First-principles data

Calculations on the Sc–Al complex (Sc_Ga–Al_Ga) in wurtzite GaN (space group P63mc) (charge 0, atom: N with 1 Al at 1.88 Å, 2 Ga at 1.94 Å and 1 Sc at 2.07 Å, 1.9 Å from the defect) with r²SCAN ΔSCF (remark: such values missed their lab check) yield a ΔEB(N 1s) relative to the perfect crystal of -0.49 eV, an initial-state term of ΔEB(N 1s) (defective minus perfect crystal) of -0.66 eV and a final-state term of the N 1s CLS (referenced to the defect-free bulk) of 0.17 eV. With HSE06 ΔSCF on r²SCAN+rVV10 geometries, we obtain for an N atom (bonded to 2 H and N, and to Hf of the surface) of intact adsorbed N2H4 on hydroxylated monoclinic HfO2(001), with 7.6 bridging OH per nm² (coverage 0.95 per nm²) (remark: not checked against measurements) a ΔEB(N 1s) relative to N coordinated by 2 H and one N in N2H4 gas of 0.37 eV. Calculations on an N atom (in C11H24HfN3; bonded to 2 C and Hf; N-C 1.43 to 1.44 Å, N-Hf 2.10 Å) of reacted HfCp(NMe2)3 (turned into C11H24HfN3 (with H from the slab, on O)) on hydroxylated m-ZrO2(-111) at a bridging OH coverage of 4.5 nm⁻² (coverage 0.75 per nm²) with PBEsol ΔSCF on r²SCAN+rVV10 geometries (remark: not checked against measurements; other products may be lower) yield a nitrogen 1s core-electron binding-energy shift relative to N bonded to 2 C and Hf in gaseous HfCp(NMe2)3, averaged over 3 such atoms of -0.90 eV. Calculations on an N atom (bonded to 2 C and Ta, and to Si of the surface; N-C 1.49 to 1.50 Å, N-Ta 2.18 Å, N-surface Si 2.00 Å) of intact adsorbed Ta(NMe2)5 on bare Si(100), with buckled dimers (p(2×2)) (coverage 0.85 per nm²) with PBEsol ΔSCF on r²SCAN+rVV10 geometries (remark: not checked against measurements; partly dissociated, with a bond stretched by over 18%; at best metastable, as a reacted form is lower) yield a N 1s core-level shift referenced to N with 2 C neighbours and one Ta neighbour in Ta(NMe2)5 vapour, averaged over 5 such atoms of 2.39 eV.